Computed values

[r2SCAN meta-GGA] AgBe16Sn15As32 (P-4): bulk modulus B = 68 GPa